Calculated properties

InNaClI [P4/mmm, No. 123], same cell size and shape as NaAgClI / PBEsol / theoretical E_gap 0.00 eV
Ga2In2P3As [R3m, No. 160], uniaxial [0001] strain of +1% / LDA / theoretical E_gap 0.18 eV
α-Na2CO3, ε_biax = +1.5% in the (0001) plane / HSE06@PBE / theoretical E_gap 4.95 eV
In2AlN3 [Immm] / PBEsol / theoretical E_gap 0.91 eV